Q: What does DFT (r2SCAN) give for an O atom (bonded to 2 In and 1 Zn; to 2 In, 1 Ga and 1 Zn without the defect; 3.93 Å from the defect) at an O vacancy (charge +2; the missing O was bonded to 1 In, 1 Ga and 2 Zn; nearest metals Zn at 1.8 Å, Zn at 1.8 Å, Ga at 2.7 Å, In at 3.0 Å and Zn at 3.0 Å) in a-InGaZnO4 cooled at a rate of 3 × 10¹² K/s (remark: such values missed their lab check; a learned potential made the glass; includes a lasting rearrangement of the glass)?
A: The quadrupole coupling C_Q of ¹⁷O is 4.86 MHz and the field-gradient asymmetry η is 0.24.